Computed values

With r2SCAN+rVV10, we obtain for a surface Ir atom (bonded to 9 Ir, and to P of the adsorbate; 1.1 Å below the adsorbate-free surface's top heavy atom) beside reacted PCl3 (split into Cl2P (on Ir and O) and Cl (on Ir)) on (2×2)-O_fcc/Ir(111) at θ_O = 0.25 (coverage 0.98 per nm²) (remark: other products may be lower) a lower end of the Ir–Ir bond-length range of 2.69 Å, a longest Ir–Ir bond length of 2.79 Å and an Ir–P bond length to the adsorbate of 2.23 Å.